crystal & symmetry & method & direction-averaged hole mass m$_h$ (harmonic mean) [m₀] \\
\hline
Hg$_2$Mg$_2$STe$_3$ & Pmm2 & GGA-PBEsol & 0.150 \\